vdW-DF-cx run on PbHfN2 (space group P4/nmm) finished: conduction-band effective mass = 0.21 mₑ
DFT (LDA) run on tetragonal ordered Zn0.5Cd0.5Te (space group P-4m2) finished: conduction-band effective mass = 0.06 mₑ
DFT-PBEsol run on triclinic Cu2CaGeS2Te2 (space group P1) finished: conduction-band effective mass = 1.04 mₑ
DFT-HSE06 run on BaSnScNbO6 (space group R3m) finished: conduction-band effective mass = 0.87 mₑ
DFT-HSE06 run on orthorhombic Li2O (space group Pnma) finished: conduction-band effective mass = 0.77 mₑ
DFT-PBEsol run on rhombohedral MgPb4S3Se2 (space group R3m) finished: conduction-band effective mass = 0.81 mₑ
r2SCAN+D3(BJ) run on orthorhombic LaSeCl (space group Pmmn) (remark: doubtful: two programs disagree under rev-vdW-DF2) finished: conduction-band effective mass = 1.55 mₑ
DFT-r2SCAN run on SrRuTeO6 (space group P312) (remark: doubtful) finished: conduction-band effective mass = 3.31 mₑ